Relaxed structures from a DFT study of Li on Hf's site in HfZrO4 (P-1)

They can include metastable forms and reference structures, such as a clean host or a free molecule. Learned potentials proposed many of the starting structures, and made any amorphous part.

A periodic cell (Hf11LiO48Zr12, net moment 1 μB), relaxed in HSE06 with forces of up to 0.20 eV/Å left:
72
Lattice="-6.0065 5.1987 -5.2178 -6.0416 -5.2094 -5.2139 -3.3502 0.0228 10.493" pbc="T T T"
O -8.615 -0.754 -7.175
Zr -10.353 0.165 -6.579
Hf -7.381 -2.395 -6.293
Hf -7.391 2.797 -6.27
O -9.104 1.721 -6.027
O -6.395 -3.992 -5.272
O -10.975 -1.273 -5.268
O -6.255 1.292 -5.082
O -11.375 1.272 -4.979
O -8.2 -1.65 -4.49
O -8.094 3.515 -4.412
Hf -9.843 -2.824 -4.11
Li -4.709 -2.289 -4.058
Hf -9.789 2.407 -4.076
Zr -6.905 -0.257 -3.694
Zr -12.081 -0.199 -3.576
O -8.611 0.908 -3.358
O -10.524 -1.337 -2.681
O -5.274 3.888 -2.706
O -5.408 -1.244 -2.621
O -5.826 1.394 -2.474
O -5.742 -3.944 -2.389
O -10.921 1.36 -2.384
O -7.748 -1.006 -1.85
O -2.522 -0.865 -1.801
O -7.631 4.293 -1.839
O -12.862 -0.921 -1.747
Zr -14.685 0.157 -1.483
Zr -9.332 0.21 -1.493
Zr -4.267 0.207 -1.507
Hf -6.421 -2.385 -1.087
Hf -6.474 2.825 -1.068
O -3.105 1.788 -0.815
O -8.1 -3.575 -0.678
O -8.135 1.689 -0.721
O -13.062 1.317 -0.357
O -10.015 -1.289 -0.08
O -4.889 -1.282 -0.061
O -10.43 1.262 0.195
O -5.377 1.26 0.159
O -12.323 -1.72 0.849
O -7.245 -1.664 0.771
O -13.061 0.814 0.842
O -7.242 3.557 0.833
Hf -8.916 -2.838 1.117
Hf -8.886 2.382 1.16
Zr -11.03 -0.273 1.528
Zr -0.806 -0.134 1.509
Zr -6.037 -0.24 1.561
O -7.714 0.907 1.902
O -2.537 0.967 1.85
O -7.676 -4.144 2.095
O -9.58 -1.351 2.525
O -4.439 -1.322 2.542
O -9.584 3.872 2.555
O -10.102 -3.834 2.704
O -10.062 1.342 2.786
O -4.897 1.345 2.757
O -6.811 -1.007 3.435
Zr -3.292 0.248 3.712
Zr -8.482 0.221 3.796
Hf -5.464 -2.31 4.232
Hf -5.579 2.811 4.172
O -7.257 1.684 4.507
O -3.929 -1.268 5.121
O -9.241 -1.194 5.12
O -9.121 3.915 5.184
O -4.444 1.267 5.343
O -6.267 -1.698 6.006
Hf -8.041 2.411 6.385
Zr -5.205 -0.219 6.759
O -6.879 0.896 7.088

A periodic cell (Hf11LiO48Zr12, charge +1), relaxed in DD-RSH-CAM with forces of up to 0.24 eV/Å left:
72
Lattice="-6.0065 5.1987 -5.2178 -6.0416 -5.2094 -5.2139 -3.3502 0.0228 10.493" pbc="T T T"
O -8.582 -0.828 -7.148
Zr -10.309 0.235 -6.713
Hf -7.392 -2.345 -6.286
Hf -7.335 2.815 -6.306
O -9.038 1.706 -6.018
O -10.961 -1.237 -5.345
O -6.336 -3.975 -5.215
O -6.219 1.323 -5.089
O -11.33 1.291 -5.048
O -8.166 -1.668 -4.47
O -8.099 3.575 -4.498
Hf -9.834 -2.802 -4.14
Hf -9.748 2.41 -4.148
Li -5.417 -2.685 -3.968
Zr -6.894 -0.21 -3.704
Zr -12.063 -0.187 -3.644
O -8.559 0.959 -3.352
O -10.518 -1.328 -2.73
O -5.324 3.907 -2.737
O -5.434 -1.247 -2.644
O -10.873 1.357 -2.473
O -5.753 1.396 -2.481
O -5.846 -3.913 -2.407
O -2.551 -0.972 -1.978
O -7.731 -0.956 -1.839
O -12.793 -0.859 -1.756
O -7.696 4.276 -1.845
Zr -4.251 0.18 -1.551
Zr -9.302 0.223 -1.506
Zr -14.548 0.191 -1.417
Hf -6.415 -2.359 -1.087
Hf -6.459 2.847 -1.09
O -3.061 1.724 -0.818
O -8.087 -3.537 -0.687
O -8.146 1.728 -0.717
O -9.991 -1.254 -0.095
O -4.865 -1.247 -0.088
O -10.432 1.288 0.158
O -5.371 1.289 0.156
O -12.298 -1.717 0.833
O -7.189 -1.638 0.796
O -7.261 3.595 0.797
Hf -8.843 -2.773 1.114
Hf -8.878 2.385 1.162
Zr -11.026 -0.263 1.521
Zr -0.853 -0.143 1.506
Zr -5.998 -0.178 1.557
O -12.765 0.957 1.66
O -7.689 0.91 1.894
O -2.569 0.977 1.883
O -7.648 -4.136 2.067
O -9.549 -1.341 2.532
O -4.424 -1.329 2.533
O -9.505 3.935 2.585
O -10.063 -3.835 2.735
O -4.888 1.349 2.768
O -10 1.378 2.773
O -6.756 -0.956 3.539
Zr -3.284 0.291 3.712
Zr -8.459 0.238 3.8
Hf -5.443 -2.402 4.05
Hf -5.558 2.847 4.16
O -7.25 1.738 4.477
O -7.063 -3.595 4.727
O -9.264 -1.153 5.121
O -9.084 3.941 5.18
O -4.28 -1.263 5.278
O -4.377 1.333 5.356
O -6.996 -3.165 6.053
Hf -8.007 2.435 6.362
Zr -5.026 -0.005 6.874
O -6.842 0.835 7.007

A periodic cell (Hf11LiO48Zr12, charge -1), relaxed in DD-RSH-CAM with forces of up to 0.14 eV/Å left:
72
Lattice="-6.0065 5.1987 -5.2178 -6.0416 -5.2094 -5.2139 -3.3502 0.0228 10.493" pbc="T T T"
O -8.643 -0.762 -7.194
Zr -10.354 0.175 -6.598
Hf -7.388 -2.384 -6.316
Hf -7.38 2.811 -6.281
O -9.098 1.715 -6.022
O -10.973 -1.268 -5.294
O -6.397 -3.987 -5.236
O -6.251 1.293 -5.079
O -11.357 1.271 -4.971
O -8.202 -1.652 -4.5
O -8.097 3.524 -4.428
Hf -9.831 -2.833 -4.112
Hf -9.783 2.402 -4.075
Zr -6.899 -0.277 -3.702
Zr -12.077 -0.205 -3.579
O -8.588 0.917 -3.351
O -10.53 -1.355 -2.707
O -5.302 3.875 -2.716
O -5.418 -1.261 -2.628
O -5.81 1.376 -2.469
O -10.896 1.338 -2.39
O -5.807 -3.972 -2.342
O -7.762 -1.019 -1.872
O -7.656 4.266 -1.851
O -12.863 -0.976 -1.791
O -2.535 -0.881 -1.81
Zr -9.331 0.222 -1.493
Zr -4.264 0.196 -1.517
Zr -14.583 0.212 -1.403
Hf -6.443 -2.387 -1.087
Hf -6.473 2.821 -1.076
O -3.094 1.767 -0.798
O -8.116 -3.581 -0.659
O -8.106 1.668 -0.714
O -13.023 1.349 -0.353
O -10.066 -1.268 -0.104
O -4.909 -1.287 -0.064
O -10.387 1.282 0.183
O -5.359 1.259 0.166
O -7.269 -1.644 0.749
O -12.342 -1.756 0.817
O -7.239 3.571 0.801
O -12.941 0.972 1.033
Hf -8.925 -2.815 1.141
Hf -8.887 2.4 1.16
Zr -11.159 -0.225 1.457
Zr -0.816 -0.135 1.511
Zr -6.044 -0.247 1.565
O -7.697 0.932 1.909
O -2.544 0.962 1.869
O -7.654 -4.134 2.1
O -9.636 -1.323 2.489
O -4.469 -1.335 2.535
O -9.57 3.899 2.565
O -10.043 -3.82 2.75
O -4.889 1.322 2.775
O -10.052 1.371 2.783
O -6.852 -1.026 3.391
Zr -3.295 0.225 3.728
Zr -8.509 0.217 3.763
Hf -5.589 2.788 4.162
Hf -5.543 -2.339 4.263
O -7.259 1.644 4.516
O -3.939 -1.281 5.115
O -9.277 -1.18 5.086
O -9.117 3.924 5.182
O -4.429 1.271 5.372
O -6.272 -1.579 5.979
Li -7.963 -2.47 6.408
Hf -8.039 2.393 6.379
Zr -5.167 -0.201 6.784
O -6.846 0.928 7.132

A periodic cell (Hf11LiO48Zr12, charge -2, net moment 1 μB), relaxed in DD-RSH-CAM with forces of up to 0.11 eV/Å left:
72
Lattice="-6.0065 5.1987 -5.2178 -6.0416 -5.2094 -5.2139 -3.3502 0.0228 10.493" pbc="T T T"
O -8.57 -0.908 -7.075
Zr -10.295 0.211 -6.671
Hf -7.352 -2.417 -6.264
Hf -7.341 2.842 -6.284
O -9.054 1.708 -6.019
O -10.961 -1.273 -5.313
O -6.419 -4.006 -5.186
O -6.234 1.316 -5.071
O -11.34 1.274 -5.017
O -8.163 -1.715 -4.42
O -8.09 3.51 -4.43
Hf -9.837 -2.843 -4.117
Hf -9.787 2.398 -4.087
Zr -6.89 -0.277 -3.695
Zr -12.064 -0.222 -3.64
O -8.592 0.904 -3.368
O -10.501 -1.361 -2.707
O -5.303 3.882 -2.729
O -5.412 -1.273 -2.636
O -5.804 1.377 -2.475
O -10.902 1.329 -2.436
O -5.894 -3.994 -2.329
O -7.735 -0.96 -1.829
O -12.816 -0.931 -1.805
O -2.529 -0.876 -1.811
O -7.674 4.264 -1.827
Zr -9.353 0.223 -1.501
Zr -4.257 0.193 -1.524
Zr -14.501 0.288 -1.421
Hf -6.448 -2.396 -1.104
Hf -6.473 2.823 -1.079
O -3.088 1.738 -0.78
O -8.184 -3.518 -0.749
O -8.15 1.686 -0.742
O -10.048 -1.286 -0.095
O -4.9 -1.286 -0.08
O -5.376 1.254 0.146
O -10.457 1.255 0.189
O -7.234 -1.703 0.783
O -12.383 -1.63 0.815
O -7.207 3.494 0.806
Hf -8.926 -2.836 1.108
Hf -8.922 2.405 1.13
Zr -6.048 -0.234 1.549
Zr -0.848 -0.135 1.511
Zr -11.087 -0.263 1.572
O -2.609 0.897 1.847
O -7.742 -4.309 1.851
O -7.734 0.914 1.873
O -12.82 1.012 1.907
O -9.574 -1.327 2.498
O -4.485 -1.342 2.516
O -9.593 3.855 2.543
O -10.028 -3.808 2.754
O -10.058 1.347 2.801
O -4.92 1.338 2.765
O -6.809 -0.904 3.412
Zr -3.335 0.205 3.726
Zr -8.486 0.238 3.775
Hf -5.655 -2.388 4.236
Hf -5.576 2.825 4.156
O -7.245 -3.561 4.441
O -7.259 1.708 4.509
O -3.941 -1.272 5.123
O -9.271 -1.147 5.092
O -9.098 3.951 5.166
O -4.468 1.279 5.368
O -6.258 -1.621 6.012
Li -7.883 -2.568 6.325
Hf -8.037 2.415 6.376
Zr -5.149 -0.222 6.774
O -6.835 0.944 7.115

A periodic cell (Hf11LiO48Zr12, charge -3), relaxed in DD-RSH-CAM with forces of up to 0.17 eV/Å left:
72
Lattice="-6.0065 5.1987 -5.2178 -6.0416 -5.2094 -5.2139 -3.3502 0.0228 10.493" pbc="T T T"
O -8.552 -0.931 -7.022
Zr -10.235 0.261 -6.775
Hf -7.324 -2.417 -6.265
Hf -7.334 2.84 -6.28
O -9.034 1.725 -5.966
O -10.955 -1.263 -5.33
O -6.395 -4.014 -5.193
O -6.239 1.305 -5.066
O -11.343 1.298 -5.024
O -8.139 -1.732 -4.402
O -8.076 3.518 -4.416
Hf -9.834 -2.829 -4.13
Hf -9.774 2.389 -4.084
Zr -6.876 -0.283 -3.68
Zr -12.054 -0.211 -3.671
O -8.585 0.899 -3.356
O -10.497 -1.354 -2.723
O -5.332 3.847 -2.732
O -5.409 -1.277 -2.612
O -5.799 1.364 -2.467
O -10.898 1.328 -2.444
O -5.939 -3.98 -2.33
O -12.795 -0.907 -1.797
O -7.726 -0.949 -1.811
O -2.52 -0.876 -1.805
O -7.671 4.279 -1.81
Zr -9.356 0.221 -1.488
Zr -4.253 0.191 -1.519
Zr -14.491 0.285 -1.436
Hf -6.448 -2.4 -1.089
Hf -6.456 2.837 -1.08
O -8.205 -3.487 -0.758
O -3.075 1.734 -0.785
O -8.151 1.696 -0.745
O -10.056 -1.278 -0.113
O -4.894 -1.273 -0.067
O -5.37 1.26 0.145
O -10.466 1.275 0.182
O -12.352 -1.73 0.826
O -7.233 -1.704 0.805
O -7.198 3.486 0.814
Hf -8.953 -2.805 1.113
Hf -8.924 2.4 1.126
Zr -0.831 -0.129 1.514
Zr -11.227 -0.195 1.599
Zr -6.04 -0.229 1.554
O -7.757 -4.321 1.814
O -2.614 0.894 1.835
O -12.856 0.842 1.918
O -7.73 0.908 1.856
O -9.583 -1.322 2.514
O -4.479 -1.342 2.525
O -9.583 3.864 2.538
O -10.029 -3.81 2.749
O -4.917 1.344 2.758
O -10.036 1.369 2.806
O -6.79 -0.876 3.423
Zr -3.328 0.216 3.725
Zr -8.502 0.228 3.761
Hf -5.644 -2.383 4.226
Hf -5.574 2.825 4.158
O -7.256 -3.518 4.371
O -7.277 1.715 4.482
O -3.929 -1.257 5.125
O -9.256 -1.149 5.103
O -9.087 3.942 5.157
O -4.474 1.275 5.366
O -6.235 -1.65 6.019
Li -7.819 -2.731 6.33
Hf -8.033 2.404 6.37
Zr -5.145 -0.231 6.77
O -6.849 0.909 7.101

A periodic cell (Hf11LiO48Zr12, charge -2, net moment 1 μB), relaxed in DD-RSH-CAM with forces of up to 0.19 eV/Å left:
72
Lattice="-6.0065 5.1987 -5.2178 -6.0416 -5.2094 -5.2139 -3.3502 0.0228 10.493" pbc="T T T"
O -8.555 -0.935 -7.03
Zr -10.246 0.245 -6.78
Hf -7.316 -2.415 -6.271
Hf -7.366 2.797 -6.277
O -9.05 1.705 -5.96
O -10.955 -1.267 -5.331
O -6.292 -4.025 -5.224
O -6.247 1.289 -5.064
O -11.349 1.291 -5.016
O -8.134 -1.729 -4.415
O -8.088 3.523 -4.425
Hf -9.833 -2.816 -4.133
Hf -9.773 2.385 -4.083
Li -4.51 -2.646 -3.886
Zr -6.879 -0.286 -3.681
Zr -12.054 -0.205 -3.657
O -8.593 0.897 -3.348
O -10.514 -1.331 -2.72
O -5.336 3.852 -2.741
O -5.403 -1.282 -2.608
O -5.798 1.363 -2.46
O -10.909 1.357 -2.423
O -5.926 -3.966 -2.34
O -7.73 -0.959 -1.812
O -12.83 -0.907 -1.784
O -2.532 -0.906 -1.831
O -7.665 4.285 -1.825
Zr -14.618 0.163 -1.491
Zr -9.352 0.214 -1.483
Zr -4.254 0.195 -1.507
Hf -6.445 -2.395 -1.073
Hf -6.457 2.842 -1.082
O -3.048 1.71 -0.773
O -8.178 -3.503 -0.715
O -8.147 1.697 -0.735
O -10.059 -1.278 -0.105
O -4.893 -1.272 -0.06
O -5.366 1.268 0.146
O -10.461 1.291 0.18
O -12.36 -1.733 0.831
O -7.239 -1.686 0.807
O -7.216 3.521 0.811
Hf -8.96 -2.798 1.127
Hf -8.904 2.377 1.134
Zr -6.036 -0.222 1.549
Zr -0.825 -0.132 1.513
Zr -11.234 -0.193 1.597
O -2.581 0.924 1.841
O -7.73 -4.261 1.917
O -12.858 0.857 1.901
O -7.717 0.913 1.866
O -9.583 -1.334 2.526
O -4.445 -1.321 2.53
O -9.595 3.867 2.529
O -10.072 -3.842 2.732
O -10.027 1.358 2.806
O -4.895 1.362 2.754
O -6.756 -0.875 3.42
Zr -3.3 0.256 3.714
Zr -8.491 0.211 3.771
O -7.247 -3.512 4.235
Hf -5.5 -2.301 4.195
Hf -5.585 2.829 4.166
O -7.278 1.704 4.489
O -9.244 -1.16 5.11
O -3.929 -1.242 5.121
O -9.118 3.903 5.143
O -4.474 1.276 5.361
O -6.263 -1.682 5.965
Hf -8.041 2.396 6.37
Zr -5.195 -0.236 6.749
O -6.865 0.893 7.098

A periodic cell (Hf11LiO48Zr12, net moment 1 μB), relaxed in DD-RSH-CAM with forces of up to 0.21 eV/Å left:
72
Lattice="-6.0065 5.1987 -5.2178 -6.0416 -5.2094 -5.2139 -3.3502 0.0228 10.493" pbc="T T T"
O -8.623 -0.758 -7.189
Zr -10.352 0.158 -6.573
Hf -7.384 -2.406 -6.29
Hf -7.396 2.792 -6.266
O -9.097 1.704 -6.008
O -6.391 -4 -5.277
O -10.981 -1.28 -5.276
O -6.244 1.297 -5.072
O -11.359 1.262 -4.969
O -8.204 -1.645 -4.497
O -8.102 3.525 -4.425
Hf -9.838 -2.828 -4.107
Li -4.703 -2.25 -4.063
Hf -9.789 2.407 -4.075
Zr -6.918 -0.251 -3.694
Zr -12.085 -0.204 -3.574
O -8.601 0.92 -3.34
O -10.535 -1.336 -2.685
O -5.288 3.893 -2.71
O -5.425 -1.23 -2.622
O -5.81 1.396 -2.465
O -5.743 -3.953 -2.369
O -10.909 1.356 -2.376
O -7.761 -1.012 -1.862
O -7.641 4.279 -1.852
O -12.871 -0.94 -1.767
O -2.535 -0.884 -1.819
Zr -14.684 0.146 -1.486
Zr -9.332 0.21 -1.49
Zr -4.266 0.205 -1.508
Hf -6.431 -2.386 -1.089
Hf -6.48 2.822 -1.07
O -3.094 1.768 -0.794
O -8.096 -3.585 -0.665
O -8.129 1.674 -0.708
O -13.058 1.317 -0.367
O -10.025 -1.286 -0.08
O -4.902 -1.288 -0.066
O -10.421 1.261 0.204
O -5.366 1.253 0.166
O -12.326 -1.709 0.835
O -7.249 -1.661 0.762
O -13.054 0.852 0.829
O -7.246 3.563 0.819
Hf -8.911 -2.843 1.119
Hf -8.881 2.382 1.16
Zr -11.027 -0.279 1.528
Zr -0.812 -0.136 1.512
Zr -6.043 -0.24 1.559
O -7.706 0.915 1.913
O -2.526 0.975 1.867
O -7.674 -4.152 2.098
O -9.591 -1.356 2.518
O -4.452 -1.322 2.536
O -9.593 3.877 2.555
O -10.089 -3.841 2.707
O -10.044 1.341 2.794
O -4.88 1.342 2.763
O -6.812 -1.002 3.419
Zr -3.285 0.246 3.715
Zr -8.476 0.225 3.796
Hf -5.462 -2.303 4.224
Hf -5.581 2.807 4.173
O -7.249 1.671 4.525
O -3.931 -1.27 5.114
O -9.265 -1.178 5.11
O -9.13 3.915 5.183
O -4.432 1.266 5.346
O -6.269 -1.658 5.976
Hf -8.037 2.415 6.387
Zr -5.206 -0.209 6.761
O -6.865 0.914 7.111
